Formula & Case & Method & Remark & Result \\
\hline
reaction Ir(C2H4)2(Cp)* → Ir(C2H4)(Cp)* + C2H4* on Ir(100) & - & harmonic transition-state theory on RPBE//rev-vdW-DF2 & - & log10 of the forward rate coefficient in s⁻¹ at 200 °C 0.6; log10 of the forward rate coefficient in s⁻¹ at 300 °C 3.1; log10 of the forward rate coefficient in s⁻¹ at 400 °C 4.9; log₁₀ of the surface reaction probability per collision from the gas phase at 300 °C -15.2 \\
cross-layer V_Te–C_Te complex in freestanding single-layer 2H-MoTe2 & - & r²SCAN+rVV10 & a lower bound, as the guest's own compounds aren't counted; not checked against measurements & neutral-defect formation energy (molybdenum-rich, C from graphite) 2.95 eV; neutral-defect formation energy (tellurium-rich, C from graphite) 3.61 eV \\
alpha-alumina & Ca_{Al}-F_{O} associate, charge -1, spin 1/2, about C1 symmetry, nucleus: O with 4 Al at 1.86 to 1.99 Å, 1.88 Å from the atom with the most spin & r²SCAN on HSE06 geometries & this charge is never the stable one & e²qQ/h for ¹⁷O 1.98 MHz; spin density integrated over the atom's Voronoi cell 0.066 electrons \\
AlFI3* → AlI3* + F* on D0₂₃-ZrAl3(110), Al-terminated & - & rev-vdW-DF2 & this method puts whole depositions too far uphill & reaction energy E_rxn, non-interacting separate adsorbates -0.78 eV \\
Cl incorporated on the Si sublattice where Si-terminated NiSi2(111) meets Ta-terminated WC-type TaN(0001) in a coincidence lattice & area per solute 0.88 nm², supercell with 7:12 surface cells, rotation angle 10.9°, in-plane strains in TaN of -1% and -1% & DFT-PBEsol & the same calculation in r2SCAN missed its lab check; an idealized interface, with no sites tried inside the TaN; the conductor would break within itself first & solute-induced change in the work of separation per solute atom in the Rice-Wang model, solute on the NiSi2 side after fracture (negative = embrittling) -1.72 eV \\
silicon (Si) & As_{Si}-Se_{Si} associate, charge 0, spin 1/2, about C3v symmetry, nucleus: Se with 3 Si at 2.41 Å, part of the defect, 2.41 Å from the atom with the most spin & r²SCAN on HSE06 geometries & probably depends on the cell's size & spin density integrated over the atom's Voronoi cell 0.017 electrons \\
the reaction HCOOH* → HCOO* + H* on Ru(10-15) precovered with 1.8 acac per nm² & 1.69 nm² cell, acac: acetylacetonate & optB88-vdW//rev-vdW-DF2 & not checked against measurements & reaction energy E_rxn, non-interacting separate adsorbates -1.19 eV \\
amorphous gallium-zinc oxide (2:1 Ga:Zn) & O atom (bonded to 3 Ga and 1 Zn; 3.59 Å from the defect) at an O vacancy (charge +2; the missing O was bonded to 3 Ga; nearest metals Ga at 2.7 Å, Ga at 2.7 Å, Ga at 3.3 Å, Zn at 3.3 Å and Ga at 3.3 Å) & DFT-r2SCAN & not checked against measurements; a learned potential made the glass; without the cell's charged background, about 0.2 eV higher per unit of positive charge; with the core hole its sign may differ & initial-state O 1s core-level shift (CLS) from the mean O binding energy in the defect-free film 0.08 eV; initial-state oxygen 1s core-electron binding energy minus that of the same atom without the defect -0.36 eV \\
magnesium oxide (MgO) & Fe_{Mg} center, charge -1, spin 3/2, about D2h symmetry, nucleus: Fe with 6 O at 2.22 to 2.23 Å, part of the defect and with the most spin & r²SCAN on HSE06 geometries & transition-metal guests' couplings missed their lab check; the orbital term is left out, and may be large & isotropic ⁵⁷Fe hyperfine coupling constant A_iso -19.2 MHz; ⁵⁷Fe dipolar hyperfine parameter A_dip (A∥ = A_iso + 2A_dip) -3.39 MHz \\
gadolinium and germanium co-doped monoclinic Hf0.5Zr0.5O2 (P21/c) on 6.25% and 3.12% of cation sites respectively, with 1.56% of O sites vacant for charge compensation & fully relaxed Zr15Hf14Gd2GeO63 supercell, one special quasi-random structure & DFT-r2SCAN & - & ⟨ε^S⟩, static relative permittivity 18.9; minimum principal static dielectric constant (clamped, constant strain) 15.9; middle principal static relative permittivity at fixed strain 19.6; largest principal static dielectric constant at fixed strain 21.2 \\
amorphous indium-gallium oxide (1:2 In:Ga) & Ga atom (with a share of the trapped electrons; neighbours O at 1.89, 1.91 and 2.04 Å; nearest metal In at 2.59 Å; 2.1 Å from the defect) at an O vacancy (charge 0; the missing O was bonded to 3 In and 1 Ga; nearest metals In at 1.7 Å, Ga at 2.1 Å, In at 2.3 Å, In at 2.4 Å and Ga at 3.0 Å) & HSE06 on r²SCAN geometries & such values missed their lab check; a learned potential made the glass; the sign means little, as η is near 1 & ⁷¹Ga QCC (C_Q) -23.8 MHz; ηQ 0.93 \\
HfF4 (100) surface & ligand transfer F* + SiBr4 → Br* + SiFBr3, which hands Br to a top Hf atom (originally bonded to 6 F), surface area of 1.52 nm² per cell & ωB97M-V//r²SCAN+rVV10 & r2SCAN+rVV10 missed its lab check on barriers & ΔE‡ relative to the adsorbed state 0.82 eV; ETS − E_separated reactants 0.18 eV; reverse reaction barrier with the products still adsorbed 0.98 eV \\
Mg_4 on a bare (110)-oriented rutile TiO2 substrate & lowest-energy isomer identified, without surface reaction & r²SCAN+rVV10 & this method missed its lab check; depends on the slab's thickness & binding energy per atom relative to isolated adatoms (positive = bound) -0.12 eV; adatom detachment energy (one atom, final state an isolated adatom) -0.41 eV; formation energy per atom with respect to bulk metal -0.53 eV; Eb/n relative to isolated gas-phase atoms (positive = bound) 2.35 eV; ΔE of fission into supported clusters of size 2 and 2 -0.78 eV \\
reaction Al(CH3)2Cl* → Al(CH3)Cl* + CH3* on Al-terminated γ-TiAl(110) precovered with 8.8 CH3 per nm² & in-plane cell area 1.37 nm² & RPBE//rev-vdW-DF2 & the layer has a lower arrangement that the search missed; the barrier may be too high, as the path starts above the reactants' lowest state; the saddle has no imaginary mode on a rigid slab; the surface itself rearranges; counts from the reactant's rearranged layer; the top may be too high, as its layer is in a higher form than the reactant's; the search may have missed a lower arrangement of the layer; may include a further rebuilding of the surface; the layer is metastable; any barrier to entering the layer is left out; DFT didn't follow the whole path & TS energy vs. gas-phase reactant 2.01 eV \\
zinc-blende ZnS(110), with one H2S for each top Zn, a third of them split into SH and H & band of the wag of SH2 bonded to Zn (mixed with the rock of SH2 bonded to Zn; the 2nd highest in wavenumber of 3 such; one mode per cell) at the reacting site after the step S-H* + MoO2Cl2 → S-MoO2Cl* + HCl, 1.2 nm² cell & rev-vdW-DF2 & not checked against measurements; the product may have lower forms & IR intensity per cell with the field normal to the surface 1.3 km/mol \\
Gd/F co-substituted anatase TiO2 with 1 Gd on the Ti sublattice and 1 F on the O sublattice per 16 f.u. & lowest-energy config. found, stress = 0, SG Pm, ideal anatase axes a ≤ b & r²SCAN+rVV10 & not checked against measurements; functionals give different space groups; includes local shifts around the defects & mean polar displacement Δ_Ti along a 0.000 Å; average polar displacement of Ti along b 0.009 Å; average Ti polar off-centering along c 0.022 Å \\